DFT results

## Lu3Y (P6_3/mmc)
r2SCAN results
net spin moment: 0.61 Bohr magnetons per atom

## Y3RuIn (Pm-3m)
r2SCAN results
net spin moment: 0.00 Bohr magnetons per atom

## Fe6CoAl (P4/mmm)
r2SCAN results
net spin moment: 2.18 Bohr magnetons per atom

## Cu2MgSnTe4 (I-42m)
optB86b-vdW results
net spin moment: 0.00 Bohr magnetons per atom

## P4S5 (P2_1/m)
r2SCAN+D4 results
net spin moment: 0.00 Bohr magnetons per atom

## NaTlBi2 (P4/mmm)
r2SCAN results
net spin moment: 0.00 Bohr magnetons per atom

## SbSe2 (C2/m)
vdW-DF-cx results
net spin moment: 0.00 Bohr magnetons per atom

## KCu2Cl3 (Immm)
r2SCAN+rVV10 results
net spin moment: 0.00 Bohr magnetons per atom

## Na2CoGaO4 (Pc)
HSE06 results
net spin moment: 0.00 Bohr magnetons per atom

## MnFe5Al4 (Pmmm)
r2SCAN results
net spin moment: 0.00 Bohr magnetons per atom

## Ni3Si (P6_3/mmc)
r2SCAN results
net spin moment: 0.00 Bohr magnetons per atom

## Y6Ir5 (Immm)
r2SCAN results
net spin moment: 0.00 Bohr magnetons per atom

## Cd4TeSeS2 (I-42m)
r2SCAN+rVV10 results
net spin moment: 0.00 Bohr magnetons per atom

## TaSb2 (C2/m)
r2SCAN results
net spin moment: 0.00 Bohr magnetons per atom

## gamma-FeO(OH) (Cmc2_1)
r2SCAN+U+rVV10 results
net spin moment: 0.00 Bohr magnetons per atom

## ThAlSi2 (P-3m1)
r2SCAN results
net spin moment: 0.00 Bohr magnetons per atom

## LuCuSb2 (P4/nmm)
rev-vdW-DF2 results
net spin moment: 0.00 Bohr magnetons per atom

## CaScSb (P4/nmm)
r2SCAN results
remark: the magnetic order is undecided
net spin moment: 0.00 Bohr magnetons per atom

## L12 ScAl3 (Pm-3m)
r2SCAN results
net spin moment: 0.00 Bohr magnetons per atom

## BaCdS2 (Pnma)
r2SCAN+rVV10 results
net spin moment: 0.00 Bohr magnetons per atom

## Mg6GeO8 (Fm-3m)
HSE06 results
net spin moment: 0.00 Bohr magnetons per atom

## Sb8Se3 (R-3m)
rev-vdW-DF2 results
net spin moment: 0.00 Bohr magnetons per atom

## CaO3 (Aea2)
r2SCAN results
net spin moment: 0.00 Bohr magnetons per atom

## CoOs3 (P-6m2)
r2SCAN results
net spin moment: 0.41 Bohr magnetons per atom